{"compound": "InBiTe2", "space_group": "R-3m", "method": "HSE", "remark": "doubtful: it includes the strain energy of another functional's geometry", "heat of formation [eV/atom]": -0.28}